Crystal  Symmetry  Case  Theory  Remark  Result
SnHfO4  Pmmm  on the lattice of SnGeO4  MACE-MPA-0+D3(BJ) (machine-learned potential)  without LO-TO splitting  highest-frequency Γ mode without LO–TO splitting 915 cm^-1
NbZrCN  R3m  -  PBEsol+DMFT  -  max. long-lived d moment (PM state) 0.077 μB; maximum equal-time d-shell moment 1.641 μB; mass enhancement m*/m 1.058
SrZrN2  P4/nmm  -  hybrid DFT (HSE06)  -  computed energy band gap 2.3 eV
Cd3Te2Se  Cm  -  r²SCAN0  -  volume 33 A^3/atom